{"compound": "a-InGaZnO (In:Ga:Zn = 1:3:2) with one O atom replaced by N", "system": "site: O, original coordination: 3 Ga (1.85, 1.87, 1.89 Å), Fermi level: CBM, reference states: ½N2 and ½O2", "method": "DFT (r2SCAN)", "remark": "a learned potential made the glass; not checked against measurements, and a related check on crystals missed; a single hole may be bound too weakly; one site in one model", "defect formation energy E^f[X^q] for q = 0 [eV]": 4.34}
{"compound": "one S atom on free-standing pristine hexagonal bilayer SiO2", "method": "r²SCAN+rVV10", "remark": "r2SCAN+rVV10 missed the one such barrier measured; the atom probably desorbs more easily than it passes", "activation energy for crossing the sheet from the site where it lands [eV]": 0.58, "barrier to pass through the sheet from its deepest site [eV]": 0.74}
{"compound": "cristobalite-like GeSe2", "space_group": "I-42d", "system": "interstitial Ru", "method": "r²SCAN+rVV10", "remark": "this charge state isn't settled", "dNN(Ru–Se) at q = +2 [angstrom]": 2.48, "dNN(Ru–Ge) at q = 0 [angstrom]": 2.33, "dNN(Ru–Ge) at q = -2 [angstrom]": 2.35, "dNN(Ru–Ge) at q = -3 [angstrom]": 2.37, "dNN(Ru–Ge) at q = -4 [angstrom]": 2.33}
{"compound": "diamond (Fd-3m) with 1.56% of the C atoms replaced by B (2.8×10²¹ cm⁻³)", "system": "regularly spaced neutral dopants, constrained to the pristine r2SCAN cell, no SO coupling", "method": "HSE06 on r²SCAN geometries", "remark": "not checked against measurements", "cell volume times rms matrix element of the dopant potential between valence states separated by 0.88 Å⁻¹ and lying 0.72 eV from the band edge [eV Å³]": 3}
{"compound": "cleavage of the Si–Si bond in the Si cluster model Si(OH)3-SiH3 by NH3 in water", "system": "3 additional explicit water molecules, 1 M etchant, associative mechanism", "method": "ωB97M-V/SMD//B3LYP-D4", "remark": "this method missed its lab check", "ΔGPC relative to isolated reactants (T = 25 °C) [kJ mol⁻¹]": -68.7}
{"compound": "clean InAs(001)-β2(2×4)", "system": "reaction AsH3(g) → AsH2* + H* (dissociative adsorption) at the two atoms of one dimer (bare As and bare As), the dimer is a top one, 2.96 nm² cell", "method": "rev-vdW-DF2//r²SCAN+rVV10", "remark": "r2SCAN+rVV10 missed its lab check on barriers; the saddle may be that of another motion", "Ea (relative to an intermediate) [eV]": 1.23, "apparent activation energy (TS relative to the separated reactants) [eV]": 0.69, "ΔE‡_rev (referenced to an intermediate) [eV]": 1.32}
{"compound": "amorphous In-Ga-Zn-O (In:Ga:Zn = 4:2:3)", "system": "O atom (bonded to 1 In, 1 Ga and 1 Zn; to 2 In and 1 Ga without the defect; 3.79 Å from the defect) at an O vacancy (charge +2; the missing O was bonded to 2 In, 1 Ga and 1 Zn; nearest metals In at 2.0 Å, Zn at 2.3 Å, Ga at 2.3 Å, In at 2.7 Å and In at 3.4 Å)", "method": "DFT (r2SCAN)", "remark": "not checked against measurements; a learned potential made the glass; the structure isn't a minimum in HSE06; without the cell's charged background, about 0.2 eV higher per unit of positive charge; with the core hole its sign may differ", "initial-state ΔBE(O 1s) vs. the O mean in the defect-free film [eV]": 0.09, "initial-state contribution to the O 1s binding energy shift, referenced to the same atom with no defect present [eV]": -0.09}
{"compound": "Si(110) surface with each topmost Si atom bonded to one F atom", "system": "etch step (*Si)SiF3 → *SiF + SiF2(g) (SiF2 leaving; once the site has reacted with 2 F2), 1.25 nm² surface cell", "method": "RPBE//r²SCAN+rVV10", "remark": "not checked against measurements; may include the relief of strain in an etched pit", "reaction energy (to the adsorbed products, before desorption) [eV]": 0.25}